Simulation summary

orthorhombic Ca3Sn2O7 (Cmc21, no. 36) by fully quasi-harmonic phonons in HSE06 (with r²SCAN's k-mesh correction) → mean linear thermal expansion at 300 K in the full quasi-harmonic approximation by HSE06 8.5 10⁻⁶/K